Simulation summary

α-quartz SiO2 [P3221], N on O's site next to interstitial F, charge +1, spin 1/2, about C1 symmetry, nucleus: O with 2 Si at 1.59 to 1.63 Å, 2.64 Å from the atom with the most spin by DD-PBE0 on HSE06 geometries => isotropic ¹⁷O hyperfine constant A_iso -4.12 MHz, anisotropic ¹⁷O hyperfine coupling constant b (A∥ = a + 2b) -2.12 MHz, ¹⁷O quadrupolar coupling constant CQ -5.41 MHz, ∫(ρ↑ − ρ↓) dV over the atom's Voronoi cell 0.009 electrons
m-HfO2, W on the Hf site, charge 0, spin 1, about C1 symmetry, nucleus: O with 1 W at 2.02 Å and 2 Hf at 2.06 to 2.15 Å, 2.02 Å from the atom with the most spin by HSE => isotropic ¹⁷O hyperfine constant A_iso -0.46 MHz, anisotropic ¹⁷O hyperfine coupling constant b (A∥ = a + 2b) -2.29 MHz, ¹⁷O quadrupolar coupling constant CQ -2.34 MHz, asymmetry parameter η 0.74, ∫(ρ↑ − ρ↓) dV over the atom's Voronoi cell 0.057 electrons, p-orbital spin population in the atom's PAW sphere 0.013 electrons